K2HSBr in P21/m, monoclinic, (010)-oriented surface, 12.0 Å thick film / MACE-MPA-0 (machine-learned potential) / surface energy: 0.25 J/m²
marcasite-type nickel diselenide, (100)-oriented surface, 12.1 Å thick film / r2SCAN meta-GGA / surface energy: 0.73 J/m²
Sc5Cu4Al in P4/mmm, tetragonal, (101)-oriented surface, 12.6 Å thick film / HSE06 hybrid DFT (remark: doubtful: it includes the strain energy of another functional's geometry) / surface energy: 1.60 J/m²
IrRh2Pt in R-3m, rhombohedral, (10-10)-oriented surface, 7.8 Å thick film / HSE06 hybrid DFT (remark: doubtful: it includes the strain energy of another functional's geometry) / surface energy: 2.59 J/m²
NbRu6Al5 in Immm, (001) surface, 19.1 Å film / r2SCAN+SOC (remark: doubtful: it includes the strain energy of another functional's geometry) / surface energy: 2.43 J/m²
SrScCuTe3 in Cmcm, orthorhombic, (110)-oriented surface, 4.0 Å thick film / r2SCAN+rVV10 / surface energy: 0.69 J/m²
In2AsBi in I-42d, tetragonal, (110)-oriented surface, 6.9 Å thick film / SevenNet-l3i5 (machine-learned potential) / surface energy: 0.30 J/m²
TaIrSi in Pnma, orthorhombic, (110)-oriented surface, 4.9 Å thick film / PET-OMAD-S (machine-learned potential) / surface energy: 2.52 J/m²